Calculated properties

Task: estimate the GGA-PBE result for La₂S₂Te in P3̄m1.
Answer: cell volume per atom 30.5 Å3/atom